Calculated properties

rigid-ion Morse (force field) predicts that SnSiO4 (F-43m) has a polycrystalline shear modulus in the Voigt-Reuss-Hill approximation of 23.36 GPa, a Young's modulus E in the Hill approximation of 64.89 GPa, an elastic tensor component C11 of 113.3 GPa, an elastic tensor component C12 of 89.59 GPa, an elastic tensor component C44 of 36.68 GPa and a νH of 0.389. PET-OMAD-S (machine-learned potential) gives In4Ga4Se6TeS (Amm2) an average volume per atom of 24.9 Å3/atom. PBE gives Pd3Ni4 (R-3m) (spins ferromagnetic) an average volume per atom of 13.0 Å3/atom. optB88-vdW gives Pb2HfNbO6 (P4/mmm) a D(E) averaged from about 0.2 eV below to about 0.2 eV above EF of 0.378 states/eV per atom. PBE+SOC predicts that PbNbCSn (P3m1) (at 2 GPa) has a D(E) averaged from about 0.2 eV below to about 0.2 eV above EF of 0.650 states/eV per atom and a mean magnitude of the group velocity on the Fermi surface of 3.697 10⁵ m/s. HSEsol predicts that Ga2PSb (P-4m2) has a theoretical energy gap of 0.65 eV. GFN1-xTB (tight binding) predicts that PtCo3Si4 (R3) has an elastic tensor component C44 of 57.01 GPa, a νH of 0.346, a longitudinal acoustic velocity (polycrystalline average) of 5.152 km/s, a speed of sound (shear waves, polycrystal) of 2.498 km/s and a θD from the mean sound velocity of 359.3 K. SevenNet-l3i5 (machine-learned potential) gives α-GaAsO4 (-2% biaxial strain in the (0001) plane) an energy difference ΔE with respect to the unstrained lattice of 2.189 meV atom⁻¹ and an average of the two in-plane principal stresses (tension taken as positive) of -1.233 GPa. MACE-MPA-0+D3(BJ) (machine-learned potential) gives ZrGeO4 (I-4m2) a ΔHf of -2.59 eV per atom. PBEsol gives HfSnO4 (Cmmm) (+0.8% biaxial strain in the (010) plane) a total (electronic + ionic) dielectric constant of 17.8. PET-OMAD-S (machine-learned potential) predicts that GaAlNAs (P3m1) has a lowest optical phonon frequency at Γ (imaginary shown as negative) of 79.26 cm⁻¹. PBE+D3(BJ) predicts that Al2SeS (R3m) has an elastic tensor component C13 of 9.46 GPa, an elastic tensor component C33 of 36.30 GPa and an elastic tensor component C44 of 9.02 GPa. PET-OMAD-S (machine-learned potential) gives NaCuBr2 (R-3m) an average volume per atom of 21.6 Å3/atom. Experimentally, unstrained GaN (wurtzite, P63mc) has a band gap of 3.4 eV (at Γ). HSE06 predicts that GaN (on the lattice of AlN) has a theoretical energy gap of 3.88 eV. GFN1-xTB (tight binding) gives Ga3AlN4 (Cm) (+3% uniaxial strain along [001], other dimensions held) an energy difference ΔE with respect to the unstrained lattice of 6.010 meV atom⁻¹ and a uniaxial stress (tension positive) of 4.893 GPa. r²SCAN gives ScGaAl2P4 (P4/mmm) (+2% biaxial strain in the (001) plane) (remark: doubtful) an energy difference ΔE with respect to the unstrained lattice of 7.959 meV atom⁻¹. PBEsol predicts that InAlAsP (Pmm2) (-3% biaxial strain in the (001) plane, other dimensions held) has an electron effective mass m* of 0.29 m₀. PBE gives InGaAs2 (P3m1) (+1.5% biaxial strain in the (11-20) plane) an energy difference ΔE with respect to the unstrained lattice of 3.767 meV atom⁻¹ and an average of the two in-plane principal stresses (tension taken as positive) of 1.617 GPa. PBE predicts that MgPbGe2N4 (Cm) has an electron effective mass m* of 0.58 m₀. r²SCAN gives TaNbSe5 (Imma) a D(E) averaged from about 0.4 eV below to about 0.4 eV above EF of 0.442 states/eV per atom. GW (G0W0 from PBE) predicts that Li2ZrN2 (P-3m1) (-1.5% uniaxial strain along [11-20]) has a theoretical Eg^dir of 3.167 eV. HSE06 gives MgZnSi2O6 (R3) a theoretical energy gap of 6.65 eV. r²SCAN predicts that VNbMo2O10 (P4mm) has a net magnetization of 0.01 μ_B/atom. SevenNet-0 (machine-learned potential) predicts that Ta5NbC6 (P-6) has a lowest optical phonon frequency at Γ (imaginary shown as negative) of 72.46 cm⁻¹.